With r²SCAN, we obtain for germanium in silicon (001) under hydrogen at Δμ = −0.08 eV a surface energy of 0.358 J/m², a clearing potential of -1.06 eV, a mean surface stress of 0.319 N/m, a distance to a phase boundary of 0.088 eV and a segregation energy of -0.0239 eV. With r2SCAN, we obtain for carbon in germanium (001) under antimony at Δμ = −0.08 eV a surface energy of 0.311 J/m², a mean surface stress of 0.162 N/m, a distance to a phase boundary of 0.75 eV and a segregation energy of -0.107 eV.